Computed values

Task: estimate the PBEsol ΔSCF on r2SCAN geometries result for hydrogen in an interstitial position adjacent to hydrogen in an interstitial position in hexagonal lanthanum sesquioxide (P-3m1) (charge 0, atom: O with 4 La at 2.33 to 2.46 Å, 2.4 Å from the defect) (remark: such values missed their lab check).
Answer: core-level O 1s binding-energy shift (relative to the same site in the perfect crystal) -0.05 eV and core-level O 1s binding-energy shift (relative to the mean over O's sites in the perfect crystal) 0.08 eV

Task: estimate the r2SCAN ΔSCF result for an O atom (neighbours Ga at 1.82 Å (which has 4 O), Ga at 1.85 Å (4 O), Zn at 2.22 Å (5 O)) in amorphous In-Ga-Zn oxide (In:Ga:Zn = 1:4:1) (defect-free, quenched sample 5) (remark: not checked against measurements; a learned potential made the glass).
Answer: core-level O 1s binding-energy shift (relative to its element's mean in the defect-free film) 0.34 eV